Simulation summary

Bi2 Pr4 Sn1 in I-42d, #122; r2SCAN+rVV10; mean atomic volume: 32.5 A^3/atom
C4 Hf1 Ta3 in Pm-3m, #221; GGA-PBEsol; intrinsic resistivity at 300 K: 14.8 uOhm cm
B1 lithium chloride; r²SCAN; shear modulus μ: 24 GPa; elastic modulus (E): 58 GPa; vs measured: shear modulus 19.26 GPa (rock salt, 295 K, Hill average of single-crystal constants, ultrasonic pulse), Young's modulus 47.97 GPa (NaCl structure, polycrystal, 298 K, Voigt-Reuss-Hill average of single-crystal constants, from single-crystal elastic constants)
barium peroxide in Pa-3, #205; r²SCAN; mass per unit volume: 4.92 g/cm^3; decomposition energy (negative if stable): 189 meV/atom; E_coh per atom: 4.47 eV/atom; vs measured: BaO2 (tetragonal, I4/mmm): density 5.43 g/cm³
Ba2 Cu6 P5 in I4/mmm, #139; r²SCAN; minimum over directions of the phonon-limited resistivity ρ at 300 K (r2SCAN, with SOC correction if any): 20.24 uOhm cm
Lu1 O6 Ta1 Ti1 in P2₁/c, #14; r2SCANh; computed electronic band gap: 4.86 eV
Al2 Ca3 P4(10-1) surface in C2/c, #15; r2SCAN+rVV10; surface energy: 0.77 J/m^2
In1 Sc1 Se2 in R-3m, #166; r²SCAN; r2SCAN high-frequency relative permittivity: 10.48
antiperovskite Sr₃SnO; r²SCAN; mass per unit volume: 4.84 g/cm^3; decomposition energy (negative if stable): -55 meV/atom; E_coh per atom: 3.98 eV/atom; D(EF): 0.00 per eV per atom; vs measured: density 4.78 g/cm³ (perovskite type)
Zn3N2 in Ia-3; Boltzmann equation in r2SCAN; fraction of the phonon thermal conductivity carried by interband tunneling at 300 K (r2SCAN BTE): 25.00 %; max/min LTC anisotropy at 300 K (DFT-r2SCAN + BTE): 1.00; smallest principal value of the lattice thermal conductivity tensor at 300 K from the Boltzmann transport equation with r²SCAN: 2.93 W/(m·K); r2SCAN BTE mode-averaged phonon linewidth normalized by frequency at 300 K: 4.30 %; avg. lattice thermal conductivity (LTC) at 300 K with the r2SCAN meta-GGA: 2.93 W/(m·K)
In1 La2 O1(101) surface in Cmcm, #63; r²SCAN; E_vac − EF: 3.15 eV
Tc2 Zn1 Zr3 in P4/mmm, #123; r²SCAN; r2SCAN electron-phonon resistivity at 300 K in the lowest-resistivity direction: 19.02 uOhm cm